r2SCAN+rVV10 run on bare C54-TiSi2(001), surface Ti atom (bonded to 8 Si, and to C of the adsorbate; level with the adsorbate-free surface's top heavy atom) beside reacted octafluorocyclobutane (split into F (on Ti), C4F5 (on Ti) and 2 × F (on Si and Ti)), coverage 0.64 per nm² (remark: the thin slab distorts; the surface is metastable, as it has a lower form; other products may be lower) finished: shortest Ti–Si bond length = 2.60 Å, maximum bond distance r_max(Ti–Si) = 2.84 Å, length of the Ti-C bond to the adsorbed species = 2.15 Å